| compound | symmetry | case | functional | result |
|---|---|---|---|---|
| Ti5MoMn6 | Immm | - | r2SCAN | density of states within about 0.4 eV of the Fermi level 0.950 states/eV per atom; shear modulus (Hill average) 87.30 GPa; Young's modulus (Hill average) 230.0 GPa; Poisson's ratio (Hill average) 0.317; longitudinal speed of sound in a polycrystal 6.779 km/s; transverse speed of sound in a polycrystal 3.508 km/s |
| TaMoS4 | R3m | neutral S vacancy (site 4 of 4), 24-atom cell | HSE06+D3(BJ) | density of states within about 0.4 eV of the Fermi level 0.313 states/eV per atom |
| 4H hexagonal metallic silver | - | Ga substitutional (site 2 of 2), 2.78% Ga doping | PBEsol | density of states within about 0.4 eV of the Fermi level 0.291 states/eV per atom |
| hexagonal La₂Ni₂GeAs | P6̄m2, #187 | Ce on the La site, 1 out of 8 | rev-vdW-DF2 | density of states within about 0.4 eV of the Fermi level 0.832 states/eV per atom |
| orthorhombic Ba₂Ga₃Sn | Pmm2, #25 | neutral Ba vacancy (next to 10 Ga and 2 Sn), 24 atoms per supercell | r2SCAN+SOC | density of states within about 0.4 eV of the Fermi level 0.395 states/eV per atom |
| trigonal Ta₂W₂SSe₇ | P3m1, #156 | neutral W vacancy (next to 6 Se), 48 atoms per supercell | vdW-DF3-opt2 | density of states within about 0.4 eV of the Fermi level 0.511 states/eV per atom |
| trigonal SrIrRhO₆ | P312, #149 | neutral O vacancy, 27 atoms per supercell | r2SCAN | density of states within about 0.4 eV of the Fermi level 0.446 states/eV per atom; spin polarisation near the Fermi level 15.77 %; net spin moment of the cell 4.1 μB; largest spin moment on one atom 0.996 μB |
| Au6Ag15Zn10Ni2 | C2/m | middle pair | vdW-DF2 | density of states within about 0.4 eV of the Fermi level 0.337 states/eV per atom |
| trigonal TiTa₂WN₄ | P3m1, #156 | - | PBEsol | density of states within about 0.4 eV of the Fermi level 0.249 states/eV per atom; shear modulus (Hill average) 239.5 GPa; Young's modulus (Hill average) 584.5 GPa; elastic constant C11 657.4 GPa; elastic constant C12 206.3 GPa; elastic constant C13 153.0 GPa |
| rhombohedral dicobalt triselenide (Co₂Se₃) | R3̄c, #167 | - | PBEsol+SOC | density of states within about 0.4 eV of the Fermi level 0.562 states/eV per atom |
| PtNiAl2 | I-4m2 | neutral Pt vacancy, 36-atom cell | LDA | density of states within about 0.4 eV of the Fermi level 0.279 states/eV per atom |
| 2H-niobium(IV) sulfide | - | - | r2SCAN+D3(BJ) | density of states within about 0.4 eV of the Fermi level 0.706 states/eV per atom |
| RbUCuS3 | Cmcm | Se substituting for S (5-fold site), 1 in 18 | LDA | density of states within about 0.4 eV of the Fermi level 1.046 states/eV per atom; spin polarisation near the Fermi level 95.73 %; net spin moment of the cell 12 μB; largest spin moment on one atom 1.762 μB |
| bcc elemental tantalum | - | Hf substitutional, 1 out of 32 | r2SCAN+SOC | density of states within about 0.4 eV of the Fermi level 1.308 states/eV per atom |
| tetragonal Ta₆VRu | I4/mmm, #139 | Mo on the vanadium site, 1 out of 4 | PBEsol | density of states within about 0.4 eV of the Fermi level 0.875 states/eV per atom |
| delafossite PdCoO₂ | - | - | BLYP | density of states within about 0.4 eV of the Fermi level 0.446 states/eV per atom |